{"formula": "a-Si₀.₈Ga₀.₂O₁.₃₈N₀.₃₅–4H-SiC interface", "xc": "r2SCAN", "remark": "a learned potential made the glass", "dielectric film density [g/cc]": 2.655, "gate dielectric optical permittivity ε_opt": 2.536}
{"formula": "Zr3Pd on amorphous Al2O3", "xc": "r2SCAN", "remark": "a learned potential made the glass; this method failed a lab check: effective work function on HfO₂", "effective work function [eV]": 3.867}
{"formula": "Pm-3m ThRh3(100) on Fm-3m SrO(100)", "xc": "r2SCAN+rVV10 with HSE06 band edges", "remark": "this method failed a lab check: a barrier's change between two metals on one substrate", "electron Schottky barrier [eV]": 2.12, "hole Schottky barrier [eV]": 2.65}
{"formula": "R-3m Ba3V2O8(0001) on P-3m1 CaI2(0001)", "xc": "r2SCAN+rVV10 with HSE06 band edges", "barrier height for holes going from Ba₃V₂O₈ to CaI₂ [eV]": 1.13, "barrier height for electrons going from CaI₂ to Ba₃V₂O₈ [eV]": 2.19}
{"formula": "bilayer AlSiTe₃", "xc": "r2SCAN+rVV10", "normal stiffness [GPa/nm]": 40.0, "tangential interface stiffness (Kt) [GPa/nm]": 10.4, "vertical gap between the layers' outermost atomic centres [Å]": 3.625}
{"formula": "Ni(001) on LiYF4(112) (scheelite structure)", "xc": "r2SCAN+rVV10", "equilibrium interfacial distance d0 [Å]": 1.96}
{"formula": "Nb3Ni on amorphous HfO2", "xc": "r2SCAN", "remark": "a learned potential made the glass", "metal work function after separation from the dielectric [eV]": 3.928, "unrelaxed work of separation [J m-2]": 2.905}
{"formula": "a-Ta₀.₈Sr₀.₂O₂.₂–GaN interface", "xc": "r2SCAN with hybrid band edges", "remark": "a learned potential made the glass", "barrier height for holes going from GaN to Ta₀.₈Sr₀.₂O₂.₂ [eV]": 1.052}
{"formula": "TiO₂(112) (I4₁/amd)/orthorhombic Bi₂Al₄O₉(010) heterointerface", "xc": "r2SCAN+rVV10 with HSE06 band edges", "barrier height for holes going from TiO₂ to Bi₂Al₄O₉ [eV]": -1.37, "barrier height for electrons going from Bi₂Al₄O₉ to TiO₂ [eV]": -1.64}
{"formula": "Pm-3m FeCo(110) on R-3m RbErS2(10-14)", "xc": "r2SCAN+rVV10 with HSE06 band edges", "remark": "this method failed a lab check: a barrier's change between two metals on one substrate; 4f levels left out", "electron Schottky barrier [eV]": 0.63, "hole Schottky barrier [eV]": 2.54}
{"formula": "crystalline W₃MoN₄ on a-Al₂O₃, interfacial oxygen 7 nm⁻²", "xc": "r2SCAN", "remark": "a learned potential made the glass", "metal work function after separation from the dielectric [eV]": 5.000}
{"formula": "Cu(001) in contact with BP(110)", "xc": "r2SCAN+rVV10", "equilibrium interfacial distance d0 [Å]": 1.85}